Simulation summary

In<sub>5</sub>N<sub>2</sub>PAs<sub>2</sub> (Cm) / PET-OMat-S (machine-learned potential) / shear modulus (Hill average) 31.22 GPa / Young's modulus (Hill average) 81.29 GPa / Poisson's ratio (Hill average) 0.302 / Vickers hardness (empirical estimate) 4.714 GPa / longitudinal speed of sound in a polycrystal 4.382 km/s / transverse speed of sound in a polycrystal 2.334 km/s
ZnH<sub>4</sub>O<sub>2</sub>Br<sub>2</sub> (C2/m) / DFT (PBEsol) / density 3.474 g/cm³ / mean distance to the nearest neighbour 1.394 Å / lattice constant a 7.753 Å / lattice constant b 8.724 Å / lattice constant c 3.774 Å / β of the conventional cell 102.0 °